Computed values

formula	space group	case	method	remark	result
Al2Ti5C2N	R-3m, rhombohedral	neutral V_N defect, 40-atom cell	HSE06	-	density of states within about 0.4 eV of the Fermi level 0.336 states/eV per atom
Rb5Cl4I	I4/mmm, tetragonal	-	PBEsol	-	bulk modulus 14 GPa
AlCuCoTa(110) surface	F-43m, cubic	6.3 Å film	r2SCAN+rVV10	-	surface energy 2.5 J/m2
Hg4CdSe4Te	I-4m2, tetragonal	-	PET-OMat-S (machine-learned potential)	-	volume 32 Å³/atom
Ga9Cu2Y3	C2/m, monoclinic	Al_Ga defect (6-fold site), 1 in 18	SevenNet-0 (machine-learned potential)	-	substitution energy 0.0 eV
CsClF(110) surface	I4/mmm, tetragonal	12.0 Å film	vdW-DF2	doubtful: it includes the strain energy of another functional's geometry	surface energy 0.2 J/m2
Bi2RuNaO6	R3, rhombohedral	S_O defect (3-fold site), 1 in 18	HSE06	-	density of states within about 0.4 eV of the Fermi level 0.290 states/eV per atom
FeCdGe2O6	C2/c, monoclinic	-	PET-OMat-S (machine-learned potential)	-	bulk modulus 99 GPa
ZnGeCS	P3m1, trigonal	-	PET-OMat-S (machine-learned potential)	-	volume 16 Å³/atom
MgZnSi2P4	I-4	Sn substituting for P, 1 in 16	LDA	-	calculated gap between filled and empty levels 0.000 eV
AlIn3Ge4O14	R-3m	-	TM	-	hole mass (harmonic mean over directions) 2.124 m_e
TlSe-type InGaTe2	I4/mcm	Sb substituting for Ga, 1 in 8	HSE12	-	calculated widest gap near the Fermi level 0.408 eV; calculated gap between filled and empty levels 0.408 eV
HfSn3S7Se	R3m	neutral Sn interstitial, 24-atom cell	HSE06	-	calculated gap between filled and empty levels 0.000 eV
Mg2YAu	Cmcm	(010) surface, 15.2 Å film	PET-OMAD-S (machine-learned potential)	-	surface energy 1.0 J/m2
Zn3Hg2Te5(010) surface	Cm, monoclinic	4.4 Å film	HSE06	-	mean distance to the nearest neighbour 2.621 Å; distance between the film's outermost nuclei 2.978 Å; shortest distance between two atoms 2.579 Å
AlGa2InSb4	I-42m, tetragonal	neutral H_i defect, 32-atom cell, from the pure elements	MACE-MPA-0 (machine-learned potential)	-	formation energy 0.9 eV
Pb3Ba(0001) surface	R-3m, rhombohedral	14.3 Å film	r2SCAN	-	work function 3.2 eV
Ta2Ba2O7	Cmcm, orthorhombic	-	r2SCAN+rVV10	-	calculated widest gap near the Fermi level 3.392 eV; calculated gap between filled and empty levels 3.392 eV
In4Au2Pd	P-1, triclinic	-	r2SCAN	-	density of states within about 0.4 eV of the Fermi level 0.312 states/eV per atom
Sr2Pt3PdSi4	P-4m2	neutral Si vacancy (site 1 of 3), 30-atom cell	HISS	-	density of states within about 0.4 eV of the Fermi level 0.406 states/eV per atom
NaY2AgSe4	P2/m	neutral Se vacancy (next to 1 Ag, 2 Na and 3 Y), 32-atom cell	r2SCAN	-	calculated widest gap near the Fermi level 2.049 eV; calculated gap between filled and empty levels 2.049 eV
Rb2O	R-3m	(11-20) surface, 6.3 Å film	PET-OMat-S (machine-learned potential)	doubtful: the cells may differ in a second way, such as a distortion that only some of them made, so their differences needn't come from the stated change	surface energy 0.2 J/m2
γ2-Al8Mn5	-	-	PBEsol+DMFT	-	largest lasting moment of a d shell in the paramagnet 2.336 μB; largest instantaneous moment of a d shell 2.862 μB
Pt3TeS5	-	nanosheet	PBEsol	doubtful	electron affinity 4.2 eV